Simulation summary

LAK on r²SCAN geometries gives a Zn atom (bonded to 3 O; to 4 O without the defect; 2.20 Å from the defect) at an O vacancy (charge 0; the missing O was bonded to 1 Ga and 2 Zn; nearest metals Zn at 1.6 Å, Ga at 1.6 Å, Zn at 2.2 Å, Zn at 2.6 Å and Ga at 3.3 Å) in amorphous phase of In-Ga-Zn-O with 1:3:6 cation stoichiometry (remark: such values missed their lab check; a learned potential made the glass) a ⁶⁷Zn C_Q of 48.4 MHz.